Calculated properties

1. RbH4VO2F4 (C2/c), neutral H vacancy (site 2 of 2), 24-atom cell: r²SCAN net spin moment of the cell 3 μB, largest spin moment on one atom 1.577 μB
2. ThCl4 (I41/a), (100) surface, 6.4 Å film: r²SCAN (remark: doubtful: the cells may differ in a second way, such as a distortion that only some of them made, so their differences needn't come from the stated change) surface energy 0.12 J/m2
3. (110)-oriented TaPtAl surface (F-43m), 19.1 Å thick film: rMS-RPBEl work function 4.14 eV
4. ordered Ba0.5Sr0.5Te (P4/mmm): GGA-PBEsol energy of formation -1.74 eV/atom